Simulation summary

* hexagonal NaCsSe (space group P-6m2, hexagonal): DD-PBE0 calculated minimum direct band gap 3.175 eV
* cubic ScNaCs2H6 (space group Fm-3m, cubic): DD-RSH-CAM calculated minimum direct band gap 5.970 eV